{"compound": "gaseous InMe(tBu)⁺", "system": "singlet, cation of: (tert-butyl)(methyl)indium", "method": "ωB97X-D3(BJ)", "shortest In–C bond length (central atom to ligand) [Å]": 2.090, "longest center-to-ligand In–C distance [Å]": 2.130, "angle C-In-C [°]": 180}